Computed values

Crystal  Space group  Method  Result
Sr2Pt2In3Sn  Cm, monoclinic  r2SCAN  resistivity times mean free path along worst axis 24.3 ×10⁻¹⁶ Ω m²
Cu2Ag7  I4/mmm, tetragonal  r2SCAN  resistivity times mean free path along worst axis 9.37 ×10⁻¹⁶ Ω m²
La4Ga2P  C2/m  r2SCAN  resistivity times mean free path along worst axis 41.4 ×10⁻¹⁶ Ω m²; spin polarisation of current 19 %
LaAcNi2Sb2  P-3m1, trigonal  r2SCAN  resistivity times mean free path along worst axis 92.5 ×10⁻¹⁶ Ω m²
AgIn3Bi2  Cmcm  r2SCAN+rVV10  resistivity times mean free path along worst axis 23.0 ×10⁻¹⁶ Ω m²
CaSn3  P4mm, tetragonal  r2SCAN  resistivity times mean free path along worst axis 37.4 ×10⁻¹⁶ Ω m²
Sr2Cu3Si5  Ibam, orthorhombic  r2SCAN  resistivity times mean free path along worst axis 44.2 ×10⁻¹⁶ Ω m²
SrFe2Sn2  Pmmn, orthorhombic  r2SCAN  resistivity times mean free path along worst axis 55.7 ×10⁻¹⁶ Ω m²
ScRuGa  P-62m, hexagonal  r2SCAN  resistivity times mean free path along worst axis 20.4 ×10⁻¹⁶ Ω m²
Y2FeGa  P4/mmm  r2SCAN  resistivity times mean free path along worst axis 51.2 ×10⁻¹⁶ Ω m²
Sr2CuRuO6  I4/m, tetragonal  r2SCAN+U  resistivity times mean free path along worst axis 39.0 ×10⁻¹⁶ Ω m²; spin polarisation of current 100 %
Ti3CrRh2  Cmmm, orthorhombic  r2SCAN  resistivity times mean free path along worst axis 29.4 ×10⁻¹⁶ Ω m²
Hg2InBi5  Cm, monoclinic  r2SCAN+rVV10  resistivity times mean free path along worst axis 27.4 ×10⁻¹⁶ Ω m²
CaYCu4Si4  P4/mmm, tetragonal  r2SCAN  resistivity times mean free path along worst axis 17.1 ×10⁻¹⁶ Ω m²
Sc3ZrGe2C2  P3m1, trigonal  r2SCAN  resistivity times mean free path along worst axis 613 ×10⁻¹⁶ Ω m²
Ni9Ga2As  P4/mmm, tetragonal  r2SCAN  resistivity times mean free path along worst axis 153 ×10⁻¹⁶ Ω m²